* CdInTe$_{2}$ in No. 166: DFT-r2SCAN crystal density 6.91 g/cc, E$_{compound}$ − E$_{competing}$ phases 97 meV/atom, cohesion energy 2.43 eV atom⁻¹, DOS at the Fermi level 0.21 per eV per atom [observed: CdInTe2 (tetragonal (β)): density 5.55 g/cm³]
* Sc$_{4}$O$_{5}$ in No. 87: phonons alone in r2SCAN, at 300 K mean free path of conduction electrons at 300 K with the r2SCAN meta-GGA 5.1 nm
* Ca(OF$_{2}$)$_{2}$(PF$_{6}$)$_{2}$ in No. 2: r2SCAN+rVV10 bulk modulus B 11 GPa
* CaTiSiO$_{5}$ (calcium titanium silicate) in No. 15: DFT-HSE06 heat of formation -3.18 eV atom⁻¹ [observed: CaTiSiO5 (P21/c): formation enthalpy -613.95 kcal/mol (298 K)]
* CuSe2 in Pnnm: r2SCAN, from the optical spectrum Drude plasma energy ħω_p 4.75 eV [observed: CuSe2 (phase not stated): plasma energy 5.4 eV (approximate, free-carrier part with interband transitions removed, reflectivity Drude-oscillator fit)]
* BC$_{2}$N in No. 160: DFT-r2SCAN heat of formation -0.41 eV atom⁻¹
* LaOSe in No. 142, temperature: 300: DFT-r2SCAN lattice thermal conductivity along the most conductive direction at 300 K (BTE, r2SCAN) 3.06 W/(m K), lattice contribution to the thermal conductivity at 300 K (directional average, single isotope per element, r2SCAN + BTE) 2.57 W/(m K), τ$_{4ph}$⁻¹/τ$_{tot}$⁻¹ for heat-carrying modes (r2SCAN-BTE, T = 300 K) 10.7 %, phonon mean free path at 50% cumulative lattice thermal conductivity at 300 K (BTE, r2SCAN) 6.5 nm, κ$_{L}$ along a at 300 K (BTE, r2SCAN) 3.06 W/(m K), b-axis lattice thermal conductivity at 300 K from the Boltzmann transport equation with r2SCAN 3.06 W/(m K)
* RuSb$_{4}$ in No. 14: r2SCAN+rVV10 atomic volume 25.0 A^3/atom
* (11$\bar{2}$2)-oriented Sr$_{3}$Mg$_{6}$Sn$_{2}$Si$_{3}$ surface in No. 176: DFT-r2SCAN (remark: perhaps lowered by a distortion) surface energy per unit area 0.75 J/m2
* NaCaTi$_{2}$W$_{2}$Co$_{4}$GeAs$_{5}$ in No. 6: DFT-r2SCAN lattice thermal conductivity along the most conductive direction at 300 K (BTE, r2SCAN) 11.04 W/(m K)
* K$_{5}$Sr$_{2}$O$_{2}$ in No. 123: BEEF-vdW net spin moment 0.00 μ_B/atom
* MgHgSn2P4 in I-4: r2SCAN+rVV10 max. AOFM for longitudinal acoustic waves 57.81 10⁻¹⁵ s³/kg, max. Brillouin FOM (n⁷p²/ρv) 780 10⁻⁹ m² s/kg, pressure derivative of the average refractive index (dn/dP) -20.67 10⁻³ per GPa, stress-optical constant C$_{max}$ 30.39 per TPa
* BaZrTe3 in Pnma: r2SCAN+rVV10 atomic volume 33.5 A^3/atom
* Cs7GaAs2 in Immm: DFT-r2SCAN net spin moment 0.00 μ_B/atom
* Se$_{5}$S in No. 5: r2SCAN+rVV10 atomic volume 26.5 A^3/atom
* K$_{2}$CdSiTe$_{4}$ in No. 121: r2SCANh calculated band gap 1.96 eV